First-principles data

Calculations on the reaction [C4H12NSi]* + Ru(cymene)(chd) → [C4H12NSi]Ru(cymene)* + chd (Ru(cymene)(chd) = (1,3-cyclohexadiene)(p-cymene)ruthenium) at a full inhibitor layer of bis(dimethylamino)dimethylsilane (bound by SiMe2(NMe2)2 + H* → SiC4H12N* + C2H7N; 2.1 per nm²) on a-SiO2 slab with 4.1 surface OH per nm² (A = 1.45 nm², P = 10 Pa) with transition-state theory on rev-vdW-DF2//r2SCAN+rVV10 (remark: not checked against measurements; a spectator ligand has slipped on or left its metal; no saddle was found; one patch of a glass that a learned potential made; the products lie above the transition state; the slab has a lower form; with estimated vibrations) yield a log10(net TOF / s⁻¹) at 150 °C, without competing reactions of -28.4, a log10(net TOF / s⁻¹) at 250 °C, without competing reactions of -22.7 and a log10(net TOF / s⁻¹) at 350 °C, without competing reactions of -18.8.
Calculations on the reaction Ru(tmm)(CO)3 → Ru(tmm)(CO)2* + CO (Ru(tmm)(CO)3 = tricarbonyl(trimethylenemethane)ruthenium) at a full inhibitor layer of pinacolborane (bound by HBpin + H* → BC6H12O2* + H2; 1.7 per nm²), less one molecule per cell, on amorphous Si3N4 film surface with NH2 and NH site densities of 4.3 and 4.3 nm⁻², respectively (A = 1.16 nm², P = 10 Pa) with transition-state theory on ωB97M-V//r2SCAN+rVV10 (remark: not checked against measurements; an unconfirmed saddle; its edge-sharing tetrahedra may be unusually reactive; one patch of a glass that a learned potential made; the slab has a lower form; with estimated vibrations) yield a log10(net TOF / s⁻¹) at 150 °C, without competing reactions of -10.6, a log10(net TOF / s⁻¹) at 250 °C, without competing reactions of -8.6 and a log10(net TOF / s⁻¹) at 350 °C, without competing reactions of -7.2.
With transition-state theory on optB88-vdW//r2SCAN+rVV10, we obtain for the reaction SiH3(NiPr2) → SiH2(NiPr2)* + H* (SiH3(NiPr2) = (diisopropylamino)silane) at a full inhibitor layer of butanethiol (bound by BuSH → C4H9S* + ½ H2; 6.1 per nm²), less one molecule per cell, on clean (110) facet of W (A = 1.48 nm², P = 10 Pa) (remark: not checked against measurements; assumes that the H is carried off; from a constrained structure, not a true saddle; the reference layer relaxed to a lower form; the top may be a constrained point on the way into the layer; with estimated vibrations) a log10(net TOF / s⁻¹) at 150 °C, without competing reactions of -8.3, a log10(net TOF / s⁻¹) at 250 °C, without competing reactions of -7.0 and a log10(net TOF / s⁻¹) at 350 °C, without competing reactions of -6.1.
With transition-state theory on optB88-vdW//r2SCAN+rVV10, we obtain for the reaction N-H* + MoO2Cl2 → N-MoO2Cl* + HCl on dimerized Si(100)-(2×1) slab bearing one NH2 per dimer along one side of the row and one H per dimer along the other (A = 1.18 nm², P = 10 Pa) (remark: r2SCAN+rVV10 missed its lab check on sticking probabilities; the adsorbed by-product has given its proton to another atom) a log10(net TOF / s⁻¹) at 150 °C, without competing reactions of 3.9, a log10(net TOF / s⁻¹) at 250 °C, without competing reactions of 3.6, a log10(net TOF / s⁻¹) at 350 °C, without competing reactions of 3.2 and a log10(net TOF / s⁻¹) at 450 °C, without competing reactions of 2.7.
With transition-state theory on r2SCAN+rVV10, we obtain for the reaction O-H* + InMe3 → O-InMe2* + CH4 (InMe3 = trimethylindium) at a full inhibitor layer of (dimethylamino)trimethylsilane (bound by SiMe3(NMe2) + H* → SiC3H9* + C2H7N; 2.7 per nm²) on a-Al2O3 slab with 7.2 surface OH per nm² (A = 1.11 nm², P = 10 Pa) (remark: not checked against measurements; from a constrained structure, not a true saddle; one patch of a glass that a learned potential made; the separated products may be too high; the slab has a lower form; with estimated vibrations) a log10(net TOF / s⁻¹) at 150 °C, without competing reactions of -3.9, a log10(net TOF / s⁻¹) at 250 °C, without competing reactions of -3.3 and a log10(net TOF / s⁻¹) at 350 °C, without competing reactions of -2.9.
With transition-state theory on r2SCAN+rVV10, we obtain for the reaction HfCl4 → HfCl3* + Cl* at a full inhibitor layer of imidazole (bound by imidazole + OH* → C3H3N2* + H2O; 3.3 per nm²) on a-HfO2 slab with 6.7 surface OH per nm² (A = 1.19 nm², P = 10 Pa) (remark: not checked against measurements; from a constrained structure, not a true saddle; one patch of a glass that a learned potential made; the product can fall back, so it assumes a further step that takes 1 s; with estimated vibrations) a log10(net TOF / s⁻¹) at 150 °C, without competing reactions of -3.8, a log10(net TOF / s⁻¹) at 250 °C, without competing reactions of -2.8 and a log10(net TOF / s⁻¹) at 350 °C, without competing reactions of -2.2.
With transition-state theory on rev-vdW-DF2//r2SCAN+rVV10, we obtain for the reaction [C6H6N]* + Mo(cht)(CO)3 → [C6H6N]Mo(cht)(CO)2* + CO (Mo(cht)(CO)3 = tricarbonyl(cycloheptatriene)molybdenum) at a full inhibitor layer of aniline (bound by aniline → C6H6N* + ½ H2; 4.5 per nm²) on clean TiN(100) (A = 1.78 nm², P = 10 Pa) (remark: not checked against measurements; from a constrained structure, not a true saddle; the final products' energy is unknown; with estimated vibrations) a log10(net TOF / s⁻¹) at 150 °C, without competing reactions of -62.7, a log10(net TOF / s⁻¹) at 250 °C, without competing reactions of -51.3 and a log10(net TOF / s⁻¹) at 350 °C, without competing reactions of -43.6.
With transition-state theory on ωB97M-V//r2SCAN+rVV10, we obtain for the reaction Zr(NMe2)4 → Zr(NMe2)3* + NMe2* (Zr(NMe2)4 = tetrakis(dimethylamido)zirconium) at a full inhibitor layer of butanethiol (bound by BuSH + OH* → C4H9S* + H2O; 3.0 per nm²), less one molecule per cell, on hydroxylated monoclinic ZrO2(-111), with 4.5 bridging OH per nm² (1.33 nm² cell, gas at 10 Pa) (remark: not checked against measurements; a lower path may exist; from a constrained structure, not a true saddle; in the adsorbed product the ligand only bridges to the surface; the product can fall back, so it assumes a further step that takes 1 s; the rate leaves out the wait in a deeper state, so may be far too fast; the top may be a constrained point on the way into the layer; the top of the way in, as none of the reaction's own was located; with estimated vibrations) a log10(net TOF / s⁻¹) at 150 °C, without competing reactions of 2.8, a log10(net TOF / s⁻¹) at 250 °C, without competing reactions of 0.7 and a log10(net TOF / s⁻¹) at 350 °C, without competing reactions of -2.5.
Calculations on the reaction O-H* + Hf(NMe2)4 → O-Hf(NMe2)3* + HNMe2 (Hf(NMe2)4 = tetrakis(dimethylamido)hafnium) at a full inhibitor layer of aniline (bound by aniline + OH* → C6H6N* + H2O; 4.9 per nm²), less one molecule per cell, on hydroxyl-covered wurtzite ZnO(0001) (bridging OH coverage 5.6 nm⁻²) (A = 1.44 nm², P = 10 Pa) with transition-state theory on rev-vdW-DF2//r2SCAN+rVV10 (remark: not checked against measurements; from a constrained structure, not a true saddle; its electronic state is in doubt; the final products' energy is unknown; the polar slab has an unscreened field; with estimated vibrations) yield a log10(net TOF / s⁻¹) at 150 °C, without competing reactions of -47.9, a log10(net TOF / s⁻¹) at 250 °C, without competing reactions of -40.2 and a log10(net TOF / s⁻¹) at 350 °C, without competing reactions of -35.0.
With transition-state theory on rev-vdW-DF2//r2SCAN+rVV10, we obtain for the reaction O-[C6H11]* + MoCl5 → O-MoCl4* + [C6H11]Cl* at a full inhibitor layer of 3-hexyne (bound by hexyne + H* → C6H11*; 2.8 per nm²) on wurtzite CoO(0001) with 5.7 bridging OH per nm² (a model of native cobalt oxide) (A = 1.40 nm², P = 10 Pa) (remark: not checked against measurements; a higher saddle may lie on the way; a product has no bond to the surface, and might desorb; a surface atom is drawn up, over an unknown barrier; an unconfirmed saddle; its electronic state is in doubt; other bonds change too; the adsorbed precursor is ionized, so this holds only at about one per cell; this method nearly closes the oxide's gap; with estimated vibrations) a log10(net TOF / s⁻¹) at 250 °C, without competing reactions of -17.2, a log10(net TOF / s⁻¹) at 400 °C, without competing reactions of -13.5 and a log10(net TOF / s⁻¹) at 550 °C, without competing reactions of -11.1.
With transition-state theory on rev-vdW-DF2//r2SCAN+rVV10, we obtain for the reaction Mo(C6H6)2 → Mo(C6H6)* + C6H6 on amorphous MoO3 with 4.1 OH/nm² (model of the native oxide on Mo) (A = 1.46 nm², P = 10 Pa) (remark: this method missed its lab check on sticking probabilities; a higher saddle may lie on the way; a lower path may exist; a structure isn't fully relaxed; from a constrained structure, not a true saddle; its electronic state is in doubt; one patch of a glass that a learned potential made; other bonds change too; the path was followed in a higher electronic state; with estimated vibrations) a log10(net TOF / s⁻¹) at 150 °C, without competing reactions of 3.6, a log10(net TOF / s⁻¹) at 250 °C, without competing reactions of 4.2, a log10(net TOF / s⁻¹) at 350 °C, without competing reactions of 4.1 and a log10(net TOF / s⁻¹) at 450 °C, without competing reactions of 4.1.
Calculations on the reaction HfCl4 → HfCl3* + Cl* at a full inhibitor layer of octylphosphonic acid (bound by OctPO3H2 → PC8H18O3* + ½ H2; 5.4 per nm²), less one molecule per cell, on clean (111) facet of Cu (A = 1.48 nm², P = 10 Pa) with transition-state theory on optB88-vdW//r2SCAN+rVV10 (remark: not checked against measurements; from a constrained structure, not a true saddle; the inhibitors move aside, over an unknown barrier; the reference layer relaxed to a lower form; the top may be a constrained point on the way into the layer; with estimated vibrations) yield a log10(net TOF / s⁻¹) at 150 °C, without competing reactions of -15.1, a log10(net TOF / s⁻¹) at 250 °C, without competing reactions of -12.2 and a log10(net TOF / s⁻¹) at 350 °C, without competing reactions of -10.1.
Calculations on the reaction [C6H5N]H* + Hf(NMe2)4 → [C6H5N]Hf(NMe2)3* + HNMe2 (Hf(NMe2)4 = tetrakis(dimethylamido)hafnium) at a full inhibitor layer of aniline (bound by aniline → C6H6N* + ½ H2; 3.4 per nm²) on bare W-terminated WC(0001) (A = 0.88 nm², P = 10 Pa) with transition-state theory on optB88-vdW//r2SCAN+rVV10 (remark: not checked against measurements; crowded by its periodic images; the layer has a lower form; with estimated vibrations) yield a log10(net TOF / s⁻¹) at 150 °C, without competing reactions of 4.0, a log10(net TOF / s⁻¹) at 250 °C, without competing reactions of 2.4 and a log10(net TOF / s⁻¹) at 350 °C, without competing reactions of 0.9.
With transition-state theory on rev-vdW-DF2//r2SCAN+rVV10, we obtain for the reaction [C6H5N]H* + Hf(NMe2)4 → [C6H5N]Hf(NMe2)3* + HNMe2 (Hf(NMe2)4 = tetrakis(dimethylamido)hafnium) at a full inhibitor layer of aniline (bound by aniline + OH* → C6H6N* + H2O; 3.3 per nm²) on OH-terminated hexagonal La2O3(0001) at a coverage of 10.0 OH nm⁻² (A = 1.20 nm², P = 10 Pa) (remark: not checked against measurements; a higher saddle may lie on the way; an unconfirmed saddle; other bonds change too; the slab has a lower form; the surface has many forms, and lower ones may exist; the true top may be higher; with estimated vibrations) a log10(net TOF / s⁻¹) at 150 °C, without competing reactions of -20.6, a log10(net TOF / s⁻¹) at 250 °C, without competing reactions of -18.0 and a log10(net TOF / s⁻¹) at 350 °C, without competing reactions of -16.2.
Calculations on the reaction Ta(NMe2)5 → Ta(NMe2)4* + NMe2* (Ta(NMe2)5 = pentakis(dimethylamido)tantalum) at a full inhibitor layer of acetic acid (bound by AcOH → C2H3O2* + ½ H2; 5.2 per nm²), less one molecule per cell, on distorted bare cubic TaN(100) surface (A = 1.54 nm², P = 10 Pa) with transition-state theory on rev-vdW-DF2//r2SCAN+rVV10 (remark: not checked against measurements; a product has no bond to the surface, and might desorb; from a constrained structure, not a true saddle; its electronic state is in doubt; the ideal slab's distortion is peculiar to this cell; the product can fall back, so it assumes a further step that takes 1 s; with estimated vibrations) yield a log10(net TOF / s⁻¹) at 150 °C, without competing reactions of -17.8, a log10(net TOF / s⁻¹) at 250 °C, without competing reactions of -15.5 and a log10(net TOF / s⁻¹) at 350 °C, without competing reactions of -14.4.
With transition-state theory on optB88-vdW//r2SCAN+rVV10, we obtain for the reaction Hf(NMe2)4 → C8H23HfN4* + H* (by C-H scission; Hf(NMe2)4 = tetrakis(dimethylamido)hafnium) at a full inhibitor layer of (dimethylamino)trimethylsilane (bound by SiMe3(NMe2) → SiC5H14N* + ½ H2; 1.9 per nm²) on clean (111) facet of Ir (A = 1.59 nm², P = 10 Pa) (remark: not checked against measurements; assumes that the H is carried off; with estimated vibrations) a log10(net TOF / s⁻¹) at 150 °C, without competing reactions of -10.6, a log10(net TOF / s⁻¹) at 250 °C, without competing reactions of -10.0 and a log10(net TOF / s⁻¹) at 350 °C, without competing reactions of -9.6.
With transition-state theory on optB88-vdW//r2SCAN+rVV10, we obtain for the reaction Ru(EtCp)2 → C14H17Ru* + H* (by C-H scission; Ru(EtCp)2 = bis(ethylcyclopentadienyl)ruthenium) at a full inhibitor layer of (3-aminopropyl)triethoxysilane (bound by APTES → SiC9H22NO3* + ½ H2; 1.3 per nm²), less one molecule per cell, on bare Ru(0001) (1.57 nm² cell, gas at 10 Pa) (remark: not checked against measurements; a higher saddle may lie on the way; assumes that the H is carried off; with estimated vibrations) a log10(net TOF / s⁻¹) at 150 °C, without competing reactions of 4.2, a log10(net TOF / s⁻¹) at 250 °C, without competing reactions of 4.1 and a log10(net TOF / s⁻¹) at 350 °C, without competing reactions of 4.1.
Calculations on the reaction [C8H17S]* + MoO2Cl2 → Cl* + [C8H17S]MoO2Cl at a full inhibitor layer of 1-octanethiol (bound by OctSH → C8H17S* + ½ H2; 5.9 per nm²), less one molecule per cell, on clean (110) facet of Mo (A = 1.54 nm², P = 10 Pa) with transition-state theory on optB88-vdW//r2SCAN+rVV10 (remark: not checked against measurements; from a constrained structure, not a true saddle; the reference layer relaxed to a lower form; the top may be a constrained point on the way into the layer; with estimated vibrations) yield a log10(net TOF / s⁻¹) at 250 °C, without competing reactions of -14.9, a log10(net TOF / s⁻¹) at 400 °C, without competing reactions of -10.2 and a log10(net TOF / s⁻¹) at 550 °C, without competing reactions of -7.3.
Calculations on the reaction Ru(EtCp)2 → C14H17Ru* + H* (by C-H scission, on the surface's metal atoms; Ru(EtCp)2 = bis(ethylcyclopentadienyl)ruthenium) on clean β-Mo2N-type tetragonal W2N(001) (A = 1.46 nm², P = 10 Pa) with transition-state theory on optB88-vdW//r2SCAN+rVV10 (remark: r2SCAN+rVV10 missed its lab check on sticking probabilities; crowded by its periodic images; its electronic state is in doubt; the adsorbed molecule has a nearly broken bond; the slab has a lower form) yield a log10(net TOF / s⁻¹) at 150 °C, without competing reactions of 4.2, a log10(net TOF / s⁻¹) at 250 °C, without competing reactions of 4.1, a log10(net TOF / s⁻¹) at 350 °C, without competing reactions of 4.1 and a log10(net TOF / s⁻¹) at 450 °C, without competing reactions of 4.1.
With transition-state theory on optB88-vdW//r2SCAN+rVV10, we obtain for the reaction Ru(dmpd)* + H2 → RuH* + Hdmpd on amorphous Ta2O5 with 4.7 OH per nm², functionalized through O-H* + Ru(dmpd)2 → O-Ru(dmpd)* + Hdmpd, dmpd = dimethylpentadienyl (A = 1.27 nm², P = 10 Pa) (remark: not checked against measurements; one patch of a glass that a learned potential made; the precursor's own reaction is doubtful; the product can fall back, so it assumes a further step that takes 1 s; the reference surface relaxed to a lower form; the saddle covers only part of the step; the slab has a lower form) a log10(net TOF / s⁻¹) at 150 °C, without competing reactions of -10.5, a log10(net TOF / s⁻¹) at 250 °C, without competing reactions of -10.6, a log10(net TOF / s⁻¹) at 350 °C, without competing reactions of -10.7 and a log10(net TOF / s⁻¹) at 450 °C, without competing reactions of -10.8.
With transition-state theory on r2SCAN+rVV10, we obtain for the reaction O-H* + RuCp2 → O-Ru(C5H5)* + CpH (RuCp2 = bis(cyclopentadienyl)ruthenium) on hydroxylated rutile SnO2(110), with 4.7 terminal OH and 4.7 bridging OH per nm² (A = 1.29 nm², P = 10 Pa) (remark: this method missed its lab check on sticking probabilities; an electron probably moves on adsorption; other bonds change too; sensitive to the slab's thickness) a log10(net TOF / s⁻¹) at 150 °C, without competing reactions of -16.9, a log10(net TOF / s⁻¹) at 250 °C, without competing reactions of -12.8, a log10(net TOF / s⁻¹) at 350 °C, without competing reactions of -10.0 and a log10(net TOF / s⁻¹) at 450 °C, without competing reactions of -8.1.
Calculations on the reaction AsH3 → AsH2* + H* on H-capped germanium (100)-(2×1) surface, one H on each atom of the dimers (A = 1.28 nm², P = 10 Pa) with transition-state theory on optB88-vdW//r2SCAN+rVV10 (remark: r2SCAN+rVV10 missed its lab check on sticking probabilities; the product can fall back, so it assumes a further step that takes 1 s; with estimated vibrations) yield a log10(net TOF / s⁻¹) at 150 °C, without competing reactions of -17.8, a log10(net TOF / s⁻¹) at 250 °C, without competing reactions of -15.4, a log10(net TOF / s⁻¹) at 350 °C, without competing reactions of -14.9 and a log10(net TOF / s⁻¹) at 450 °C, without competing reactions of -14.6.
Calculations on the reaction C4H9S* → C4H8 + S* + H* at a full inhibitor layer of butanethiol (bound by BuSH + OH* → C4H9S* + H2O; 3.8 per nm²) on disordered RuO2 layer on Ru(0001), with 3.8 OH per nm² (a model of ruthenium's native oxide) (1.57 nm² supercell) with transition-state theory on optB88-vdW//r2SCAN+rVV10 (remark: r2SCAN+rVV10 missed its lab check on layers' densities and losses; its electronic state is in doubt; one patch of a glass that a learned potential made; the loss may only thin the layer) yield a log10(net TOF / s⁻¹) at 150 °C, without competing reactions of -4.5, a log10(net TOF / s⁻¹) at 250 °C, without competing reactions of -1.1, a log10(net TOF / s⁻¹) at 350 °C, without competing reactions of 1.2 and a log10(net TOF / s⁻¹) at 450 °C, without competing reactions of 2.9.
Calculations on the reaction O-H* + RuCp2 → O-Ru(C5H5)* + CpH (RuCp2 = bis(cyclopentadienyl)ruthenium) on OH-terminated 4H-SiC(0001) (one OH per surface Si atom) (A = 0.98 nm², P = 10 Pa) with transition-state theory on r2SCAN+rVV10 (remark: this method missed its lab check on sticking probabilities; a lower path may exist; on the hexagonally stacked one of this polytype's two terraces) yield a log10(net TOF / s⁻¹) at 150 °C, without competing reactions of -29.0, a log10(net TOF / s⁻¹) at 250 °C, without competing reactions of -23.5, a log10(net TOF / s⁻¹) at 350 °C, without competing reactions of -19.7 and a log10(net TOF / s⁻¹) at 450 °C, without competing reactions of -16.9.